{"formula": "rutile GeO2", "sg": "P42/mnm", "case": "silicon–arsenic complex (Si_Ge–As_Ge), charge 0, spin 1/2, about C2v symmetry, nucleus: Ge with 6 O at 1.87 to 1.92 Å, 2.93 Å from the atom with the most spin", "xc": "r2SCAN on HSE06 geometries", "remark": "this charge is never the stable one; the sign means little, as η is near 1", "⁷³Ge quadrupolar coupling constant [MHz]": 16.6}